At the r2SCAN+U and PBEsol+U level, AgMgNiF6 (space group C2/c) shows a highest polar longitudinal optical phonon frequency of 546 cm⁻¹.